First-principles data

RPBE ΔSCF on r2SCAN+rVV10 geometries predicts that a surface Mo atom (bonded to 10 Mo, and to S of the adsorbate; level with the adsorbate-free surface's top heavy atom; one of 2 alike) beside reacted MeSH (split into CH3S (on Mo) and H (on Mo)) on bare Mo(110) (coverage 0.89 per nm²) (remark: its lab check passed, but had no case like this; other products may be lower) has a Mo 3d5/2 binding energy (referenced to the Fermi level, calibrated to one measured line) of 227.71 eV and a binding energy offset of the molybdenum 3d5/2 photoemission peak from the substrate's own peak of -0.19 eV.